Calculated properties

WP, (100) film, about 11 Å thick, with C for the outermost P; PBE; near-Fermi-level density of states (DOS, window half-width ≈ 0.2 eV) 0.368 states/eV per atom
NiCu (C2/m), (001) surface, 12.6 Å film; AM05; near-Fermi-level density of states (DOS, window half-width ≈ 0.2 eV) 1.186 states/eV per atom
hcp Ir; vdW-DF-C09; near-Fermi-level density of states (DOS, window half-width ≈ 0.2 eV) 1.206 states/eV per atom; Fermi-surface average of v_F 5.197 10⁵ m/s
Ag; PBE; near-Fermi-level density of states (DOS, window half-width ≈ 0.2 eV) 0.275 states/eV per atom; Fermi-surface average of v_F 13.92 10⁵ m/s
CdAgSb₃ (I4mm); r2SCAN+SOC; near-Fermi-level density of states (DOS, window half-width ≈ 0.2 eV) 0.394 states/eV per atom
L12 Cu₃Au, (111) facet, d_slab = 4.3 Å; PBE; near-Fermi-level density of states (DOS, window half-width ≈ 0.2 eV) 0.306 states/eV per atom
AlCoRhTi (P4mm), (110) facet, d_slab = 6.4 Å; revPBE; near-Fermi-level density of states (DOS, window half-width ≈ 0.2 eV) 0.484 states/eV per atom
CsCl-type PdMg, (110) facet, d_slab = 11.3 Å; LDA (VWN); near-Fermi-level density of states (DOS, window half-width ≈ 0.2 eV) 0.405 states/eV per atom
CdSnTe2 (R-3m), (11-20) surface, 6.7 Å film; PBE; near-Fermi-level density of states (DOS, window half-width ≈ 0.2 eV) 0.337 states/eV per atom
NiCoGeSi (Pmm2), (110) facet, d_slab = 6.7 Å; LDA; near-Fermi-level density of states (DOS, window half-width ≈ 0.2 eV) 0.677 states/eV per atom
B2 AlCo (Pm-3m), (110) facet, d_slab = 12.0 Å; PW91; near-Fermi-level density of states (DOS, window half-width ≈ 0.2 eV) 0.504 states/eV per atom
SnCuO2 (P4mm); LDA; near-Fermi-level density of states (DOS, window half-width ≈ 0.2 eV) 0.449 states/eV per atom; Fermi-surface average of v_F 3.169 10⁵ m/s
W₃SiGe₅ (Fmm2), (010) facet, d_slab = 14.1 Å; r²SCAN; near-Fermi-level density of states (DOS, window half-width ≈ 0.2 eV) 0.544 states/eV per atom
Ag₃V (Pm-3m), (111) facet, d_slab = 9.5 Å; LDA; near-Fermi-level density of states (DOS, window half-width ≈ 0.2 eV) 0.998 states/eV per atom; spin polarization ratio near the Fermi energy 60.56 %; largest on-site spin moment 3.009 μ_B
C54 TiSi₂ (Fddd), (100) facet, d_slab = 6.0 Å; LDA; near-Fermi-level density of states (DOS, window half-width ≈ 0.2 eV) 0.736 states/eV per atom
Si₃CGe₂ (I-4m2); PBE (remark: doubtful); near-Fermi-level density of states (DOS, window half-width ≈ 0.2 eV) 0.077 states/eV per atom
rock-salt LaSb, (001) facet, d_slab = 9.8 Å; r2SCAN+D4 (remark: doubtful); near-Fermi-level density of states (DOS, window half-width ≈ 0.2 eV) 0.046 states/eV per atom
delta′-NbN, (11-20) facet, d_slab = 8.9 Å; optB86b-vdW; near-Fermi-level density of states (DOS, window half-width ≈ 0.2 eV) 0.404 states/eV per atom
Zr₂BC (R-3m), (10-10) facet, d_slab = 4.8 Å; WC; near-Fermi-level density of states (DOS, window half-width ≈ 0.2 eV) 0.675 states/eV per atom
CrMoN2 (P63/mmc), (10-10) surface, 12.0 Å film; PBE (remark: doubtful); near-Fermi-level density of states (DOS, window half-width ≈ 0.2 eV) 0.709 states/eV per atom
FeB-type TiSi (Pnma); rev-vdW-DF2; near-Fermi-level density of states (DOS, window half-width ≈ 0.2 eV) 0.312 states/eV per atom
WNbSe₃S (Cm), 2D slab, 1 ML; LDA; near-Fermi-level density of states (DOS, window half-width ≈ 0.2 eV) 0.690 states/eV per atom
RuNiGe2 (P21), (100) surface, 14.1 Å film; LDA; near-Fermi-level density of states (DOS, window half-width ≈ 0.2 eV) 0.433 states/eV per atom
ordered Sc₂In₀.₅Ga₀.₅ (P-6m2); PBE; near-Fermi-level density of states (DOS, window half-width ≈ 0.2 eV) 1.345 states/eV per atom; Voigt–Reuss–Hill shear modulus 38.35 GPa; modulus of elasticity (Hill average) 97.14 GPa; elastic stiffness coefficient c11 121.5 GPa; elastic stiffness coefficient c12 66.10 GPa; elastic stiffness coefficient c13 30.61 GPa
1T-TaS₂, 2D slab, 4L; PBE+D3(BJ); near-Fermi-level density of states (DOS, window half-width ≈ 0.2 eV) 0.479 states/eV per atom
Al₂ZnNi (P2₁/m), (100) facet, d_slab = 6.2 Å; BLYP; near-Fermi-level density of states (DOS, window half-width ≈ 0.2 eV) 0.458 states/eV per atom
Bi₂SnZn (R3m), (11-20) facet, d_slab = 9.4 Å; PBE (remark: doubtful); near-Fermi-level density of states (DOS, window half-width ≈ 0.2 eV) 0.161 states/eV per atom
Si₄C (I-4m2), (100) facet, d_slab = 7.0 Å; LDA; near-Fermi-level density of states (DOS, window half-width ≈ 0.2 eV) 0.190 states/eV per atom
NiMg (Pm-3m); PBEsol; near-Fermi-level density of states (DOS, window half-width ≈ 0.2 eV) 0.584 states/eV per atom; Fermi-surface average of v_F 4.126 10⁵ m/s
Sr, (10-10) film, about 11 Å thick, with Pb for the outermost Sr; r²SCAN (remark: doubtful: the average over energy may be far from the value at the Fermi level itself, and can even change the other way); near-Fermi-level density of states (DOS, window half-width ≈ 0.2 eV) 1.079 states/eV per atom
SnNiCoSi (P4mm), (110) facet, d_slab = 9.1 Å; LDA; near-Fermi-level density of states (DOS, window half-width ≈ 0.2 eV) 0.688 states/eV per atom
TaSiC₂ (P6₃mc), (10-10) facet, d_slab = 8.4 Å; PBE (remark: doubtful); near-Fermi-level density of states (DOS, window half-width ≈ 0.2 eV) 0.194 states/eV per atom